Calculations on AgAl5 in C2/m with DFT-PBE yield a bulk modulus B of 82 GPa.